Calculated properties

crystal, case, method, remark, "log10(equilibrium coverage) of the molecularly adsorbed species at 250 °C, as a fraction of sites and with reactions neglected"
amorphous SiO₂ surface with an OH density of 4.1 nm⁻², "bis(ethylcyclopentadienyl)ruthenium adsorbed on a full inhibitor layer of dichlorodimethylsilane (bound by SiMe2Cl2 + H* → SiC2H6Cl* + HCl; 2.8 per nm²), less one molecule per cell,, 1.45 nm² supercell, gas pressure 10 Pa", transition-state theory on optB88-vdW//r²SCAN+rVV10, not checked against measurements; one patch of a glass that a learned potential made; the slab has a lower form; with estimated vibrations, -4.1